Computed values

Interstitial O in perovskite YGaO3 (Pnma) (in the growth that favours it most) was studied in r²SCAN with HSE06 band edges, where its formation energy with Fermi level in mid gap equals 3.56 eV.
A (001) slab of Zr3AlC (Cmcm) (terminated by ZrAl over Zr and, on the other side, terminated by Zr over C) was studied in r2SCAN, where its mean surface energy equals 1.95 J/m² and its mean tensile surface stress averaged over directions equals 2.5 N/m.